Calculated properties

At the PET-OMat-S (machine-learned potential) level, HfTi5N6 (P2/m) shows an enthalpy of formation of -1.78 eV per atom.
At the PET-OMat-S (machine-learned potential) level, Mg2SiGeN4 (Pc) shows a transverse wave speed cT in a polycrystalline solid of 5.042 km s⁻¹ and a Debye temperature ΘD from the average sound velocity of 739.1 K.
According to GGA-PBEsol, a (100)-oriented ordered Hf0.5Zr0.5N surface (Pmmn, #59) (9.4 Å film) has a vacuum work function of 3.85 eV.
At the GGA-PBEsol level, Ni1 Pt1 Si2 (Pmc21, #26) shows an enthalpy of formation of -0.67 eV per atom.
At the GGA-PBEsol level, the (010) surface of lautite (CuAsS) (Pnma) (3.8 Å film) shows an ionization potential (IP) of 5.05 eV.
At the GGA-PBEsol level, CrB-type zirconium monosilicide shows a mean density of states in a window of roughly ±0.2 eV centred on EF of 0.276 states/eV per atom.
At the GGA-PBE level, the (010) surface of Sc2InAlN4 (C2/m) (7.9 Å film) shows a mean nearest-neighbour (NN) spacing of 2.059 Å, a film thickness (nucleus to nucleus) of 6.376 Å and a shortest interatomic distance d_min of 1.905 Å.
At the GGA-PBEsol level, a sheet of Ge2 H1 Si1 (with F for the outermost H) shows an ionization potential (IP) of 6.91 eV.
At the GGA-PBE level, the (110) surface of zinc-blende InSb (F-43m) (4.6 Å film) shows an EA of 3.67 eV. In experiments on it, the electron affinity is 4.59 eV (single crystal, (110) face, photoelectric threshold minus gap).
At the DFT-LDA level, the neutral V_O defect (next to 1 Ga and 3 In) in IGZO (R3m, #160) (28-atom cell, from the pure elements) shows a ΔEf of 4.93 eV.
At the GGA-PBE level, the (100) surface of Ga2PAs (Pmn21) (4.0 Å film) shows a surface energy γ of 0.45 J/m².
At the r2SCAN meta-GGA level, the neutral V_Pt defect in B20 PtAl (P213, #198) (32-atom cell) shows a mean density of states in a window of roughly ±0.4 eV centred on EF of 0.232 states/eV per atom.